1. otherwise clean (110)-oriented GaSb surface, reaction C2H5* + H* → C2H6(g) (recombinative desorption) at two top atoms that face each other across a trough (Ga-C2H5 and Sb-H), 1.58 nm² surface cell: r2SCAN+rVV10 (remark: not checked against measurements) reaction energy (to the separated products) -0.71 eV, reaction energy (to the adsorbed products, before desorption) -0.96 eV, desorption energy of the gaseous product 0.25 eV
2. reaction Al(N(CH3)2)2* → Al(N(CH3)2)* + N(CH3)2* on Al/Rh-terminated RhAl(110) precovered with 11.9 Al per nm², surface cell area 1.01 nm²: optB88-vdW//rev-vdW-DF2 (remark: this method puts whole depositions too far uphill) reaction energy (each species adsorbed separately) -0.15 eV
3. the reaction cyclo[C(O)CHCH2CHCHCHCHCH]* + O* → cyclo[C(O)CCH2CHCHCHCHCH]* + OH* on Rh(100): optB88-vdW//rev-vdW-DF2 (remark: not checked against measurements) reaction energy (each species adsorbed separately) 0.55 eV
4. HCOOH* → HCO* + OH* step on acac-precovered Ru(0001) (2.5 acac nm⁻²), 1.59 nm² cell, acac: acetylacetonate: optB88-vdW//rev-vdW-DF2 (remark: not checked against measurements; an adsorbed state may be short-lived) reaction energy (each species adsorbed separately) -0.87 eV
5. zinc-blende ZnS(110) with one H2S per top Zn, two thirds intact and one third split into SH and H, etch step *Zn + *SH + HI(g) → *Zn-I + H2S(g) (HI turning SH into H2S), 1.22 nm² surface cell: RPBE//r2SCAN+rVV10 (remark: not checked against measurements) reaction energy (from the separated reactants to the separated products) -0.56 eV, reaction energy (from the separated reactants to the separated products, at the best site found) -0.54 eV, reaction energy (from the separated reactants to the adsorbed products, before desorption) 0.40 eV
6. reaction Zr(MeCp)(CH3)* → Zr(MeCp)* + CH3* on Si-terminated ZrSi2(021) (axes c < a < b): rev-vdW-DF2 (remark: this method puts whole depositions too far uphill) reaction energy (each species adsorbed separately) -1.12 eV
7. surface reaction Ta(NH2)I3(ads) + H(ads) → Ta(NH2)I2(ads) + HI(ads) on N-terminated ε-TaN(10-11): rev-vdW-DF2 (remark: this method puts whole depositions too far uphill) reaction energy (each species adsorbed separately) 2.01 eV
8. SiHI2* dissociation into SiI2* and H* on Si-terminated Mo3Si(110) with 5.9 preadsorbed O atoms per nm², surface cell area 1.35 nm²: rev-vdW-DF2 (remark: not checked against measurements; the layer rearranges into a higher form than its reference, and a lower one may exist; an adsorbed state may be short-lived) reaction energy (each species adsorbed separately) 0.55 eV
9. reaction SiHI3* → SiHI2* + I* on Ni-terminated δ-Ni2Si(100) (axes b < a < c) precovered with 15.3 Si per nm², surface cell area 1.05 nm²: RPBE//rev-vdW-DF2 (remark: not checked against measurements) reaction energy (each species adsorbed separately) -0.92 eV
10. (-111) surface of monoclinic ZrO2, hydroxylated with 4.5 bridging OH per nm², reaction O-H* + Zr(OtBu)4 → O-Zr(OtBu)3* + tBuOH (first ligand exchange), 1.33 nm² supercell: r2SCAN+rVV10 (remark: not checked against measurements) reaction energy (from the separated reactants to the separated products) -1.16 eV, reaction energy (from the separated reactants to the separated products, at the best site found) -2.41 eV, reaction energy (from the separated reactants to the adsorbed products, before desorption) -2.02 eV, desorption energy of the gaseous product 0.86 eV
11. H-free amorphous silicon oxycarbide with 9 at.% C (Si42C10O64 model), reaction Si-O + H2S → Si-SH + H-O of one molecule with one Si-O bond, attack at the Si of one SiO3C1 unit, 1.66 Å bond taken as typical, leaving O shared by 2 Si with a bridging angle of 129°: rev-vdW-DF2 on r2SCAN+rVV10 geometries (remark: the same calculation in r2SCAN+rVV10 missed its lab check on reaction energies; the glass is a bond-switching model; other bonds change too) reaction energy (from the free gas and the empty glass, negative if favourable) 1.83 eV
12. reaction Cu(P(CH3)3)(Cp)* → Cu(Cp)* + P(CH3)3* on Al/Cu-terminated θ-CuAl2(101): RPBE//rev-vdW-DF2 (remark: this method puts whole depositions too far uphill; a bond is so stretched that an adsorbate may be little more than its pieces) reaction energy (each species adsorbed separately) -0.57 eV
13. a-Si2N2O slab carrying 1.7 NH2, 3.4 OH and 3.4 NH per nm² of surface, etch step (*O)Si(OH)3 + H2O(g) → *OH + Si(OH)4(g) (H2O breaking the last Si-O back bond; once the site has reacted with 2 H2O), four-coordinate Si site, Si-O = 1.62/1.62/1.63/1.63 Å in the initial state, 1.62 Å bond dissociates, 1.18 nm² periodic cell: r2SCAN+rVV10 (remark: not checked against measurements; its edge-sharing tetrahedra may be unusually reactive; one patch of a glass that a learned potential made; one site of one small amorphous model; the surface is metastable, as it has a lower form) reaction energy (from the separated reactants to the separated products) 0.89 eV, reaction energy (from the separated reactants to the adsorbed products, before desorption) -0.21 eV, desorption energy of the gaseous product 1.10 eV
14. GeSe in non-crystalline form, reaction Ge-Ge + H2 → Ge-H + H-Ge of one molecule with one Ge-Ge bond, one scissile bond of 2.65 Å chosen for a low-energy transition state, 2 Se and 2 Ge around the attacked Ge, 2 Se and 2 Ge around the leaving Ge at 92°, 114° and 116° to the scissile bond: r2SCAN+rVV10 (remark: this method missed its lab check on reaction energies; a learned potential made the glass) reaction energy (from the free gas and the empty glass, negative if favourable) 0.78 eV
15. (110) surface of silicon with every outermost atom terminated by a single hydrogen atom, etch step (*Si)Si(OH)3 + H2O(g) + H2O(g) → *SiH + H2O(g) + Si(OH)4(g) (H2O breaking the last Si-Si back bond, with a second H2O as the proton's relay; once the site has reacted with 2 H2O), 1.25 nm² surface cell: r2SCAN+rVV10 (remark: not checked against measurements; may include the relief of strain in an etched pit) reaction energy (from the separated reactants to the separated products) -2.49 eV, reaction energy (from the separated reactants to the adsorbed products, before desorption) -3.24 eV, desorption energy of both gaseous products 0.75 eV
16. GaF3(01-12) at its fivefold site, ligand transfer F* + BCl3 → Cl* + BFCl2, which hands Cl to a top Ga atom (originally bonded to 5 F; already with 1 Cl in place of as many F), 2.01 nm² surface cell: ωB97M-V//r2SCAN+rVV10 (remark: not checked against measurements; other bonds change too; the ligand ends on another atom) reaction energy (from the separated reactants to the separated products) -1.05 eV, desorption energy of the gaseous product 0.15 eV
17. cyclo[CH(SiI2)CHCHCHCH]* + * → cyclo[CH(SiI)CHCHCHCH]* + I* on Si/Ti-terminated TiSi2(131) in the C54 structure, Miller indices referred to axes with a < b < c: rev-vdW-DF2 (remark: not checked against measurements) reaction energy (each species adsorbed separately) -0.65 eV
18. surface-chlorinated monoclinic HfO2(-111) (Cl coverage: 9.2 atoms/nm²), ligand transfer Cl* + CF3COOH → CF3COO* + HCl, which hands CF3COO to a top Hf atom (originally bonded to 4 O and 3 Cl), 1.31 nm² surface cell: HSE06-D3(BJ)//r2SCAN+rVV10 (remark: not checked against measurements; a far lower form of the product probably exists; includes the strain of a crowded layer; the product has a lower form) reaction energy (from the separated reactants to the separated products) 0.30 eV, desorption energy of the gaseous product 0.32 eV
19. OH-terminated amorphous SiO2 (4.1 OH/nm²), reaction O-H* + O-SiHMe2* → (O)2SiMe2* + H2 (later ligand exchange; following O-H* + SiH2Me2 → O-SiHMe2* + H2; the grafted Si is bonded to one O of the surface), 1.45 nm² surface cell: rev-vdW-DF2//r2SCAN+rVV10 (remark: not checked against measurements; one patch of a glass that a learned potential made) reaction energy (to the separated products) -0.56 eV, reaction energy (to the adsorbed products, before desorption) -0.62 eV, desorption energy of the gaseous product 0.06 eV
20. Ir(cod)(Cp)* → Ir(cyclo[CCHCHCHCH])(cod)* + H* on Ir(100), cod: 1,5-cyclooctadiene: RPBE//rev-vdW-DF2 (remark: this method puts whole depositions too far uphill; an adsorbate's ring lies on the surface, and has nearly left its metal) reaction energy (each species adsorbed separately) -2.67 eV
21. MgF2(110), ligand transfer F* + Ga(CH3)3 → CH3* + GaF(CH3)2, which hands CH3 to a top Mg atom (originally bonded to 5 F), 1.58 nm² cell: RPBE//r2SCAN+rVV10 (remark: not checked against measurements; the ligand ends on another atom) reaction energy (from the separated reactants to the separated products) 1.65 eV
22. reaction Hf(NH2)CpCl2* → Hf(NH2)CpCl* + Cl* on Hf/N-terminated HfN(100): rev-vdW-DF2 (remark: this method puts whole depositions too far uphill) reaction energy (each species adsorbed separately) 0.13 eV
23. β-Si3N4(0001) with an OH coverage of 6.0 nm⁻² and a NH coverage of 6.0 nm⁻², etch step (*N)2(*NH)SiF + HF(g) + NH3(g) → (*N)2SiF2···*NH2 + NH3(g) (HF adding across the Si-N back bond (to *NH), with NH3 as the proton's relay), 1.50 nm² surface cell: HSE06-D3(BJ)//r2SCAN+rVV10 (remark: not checked against measurements; the surface is metastable, as it has a lower form) reaction energy (from the separated reactants to the separated products) 0.33 eV, reaction energy (from the separated reactants to the adsorbed products, before desorption) -0.53 eV, desorption energy of the gaseous product 0.87 eV
24. dissociation of adsorbed HCHO into adsorbed HCO and H on CO-precovered Mo(110) (12.5 CO per nm²), surface cell area 1.12 nm²: RPBE//rev-vdW-DF2 (remark: not checked against measurements) reaction energy (each species adsorbed separately) -0.15 eV
25. step RuCl4* → RuCl3* + Cl* on Si-precovered CsCl-type RuSi(110) (Ru/Si termination, 14.4 Si nm⁻²), surface cell area 0.97 nm²: RPBE//rev-vdW-DF2 (remark: this method puts whole depositions too far uphill; the surface itself rearranges; the layer rearranges into a higher form than its reference, and a lower one may exist; an adsorbed state may be short-lived) reaction energy (each species adsorbed separately) -1.93 eV
26. elementary step *AlH(N(CH3)2) → *AlH + *N(CH3)2 on the Al termination of Ni2Al3(10-11): RPBE//rev-vdW-DF2 (remark: this method puts whole depositions too far uphill) reaction energy (each species adsorbed separately) -0.34 eV
27. hydroxylated wurtzite ZnO(0001) with 5.6 bridging OH/nm², reaction OH* + N2H4 → NHNH2* + H2O (surface group's replacement), 1.08 nm² surface cell: ωB97M-V//r2SCAN+rVV10 (remark: not checked against measurements; the polar slab has an unscreened field) reaction energy (from the separated reactants to the separated products, at the best site found) -0.32 eV
28. Si0.5Ge0.5(100)-(2×1), with one F on each dimer atom, etch step (*Ge)(*GeF)(*Si)SiF + F(g) → (*Ge)(*GeF)SiF2 + *Si• (F• breaking the Si-Si back bond), at a site where one Si atom starts bonded to F at 1.59, Si at 2.36, Ge at 2.39, Ge at 2.47 Å, 1.22 nm² cell: HSE06-D3(BJ)//r2SCAN+rVV10 (remark: not checked against measurements; a structure isn't fully relaxed; its electronic state is in doubt; one random arrangement of the alloy) reaction energy (from the separated reactants to the product) -3.44 eV
29. elementary step SiH2Cl2* → SiHCl2* + H* on the Ni/Si-terminated NiSi(111) surface precovered by 1.9 Me-amd nm⁻², 1.54 nm² cell, Me-amd: N,N'-dimethylacetamidinate: r2SCAN+rVV10//rev-vdW-DF2 (remark: not checked against measurements; an adsorbed state may be short-lived; the layer rearranges into a higher form than its reference, and a lower one may exist; the search may have missed a lower arrangement of the layer) reaction energy (each species adsorbed separately) -1.26 eV
30. the reaction Ti(N(CH3)2)Cl2* → Ti(N(CH3)2)Cl* + Cl* on Si/Ti-terminated Ti5Si3(0001): r2SCAN+rVV10//rev-vdW-DF2 (remark: this method puts whole depositions too far uphill; run without spin, with rev-vdW-DF2's change with spin added; the program warned about an electronic state) reaction energy (each species adsorbed separately) -0.48 eV
31. loss of a C atom from CH3C(C)CH* to the Al/Co-terminated CoAl(110) surface, leaving CH3CCH* + C*: optB88-vdW//rev-vdW-DF2 (remark: not checked against measurements) reaction energy (each species adsorbed separately) -0.63 eV
32. breakup of surface-bound HCO into an adsorbed CH fragment and one oxygen adatom on the scandium/silicon-terminated (010) face of ScSi (c the shortest axis, b the longest): rev-vdW-DF2 (remark: not checked against measurements) reaction energy (each species adsorbed separately) -0.88 eV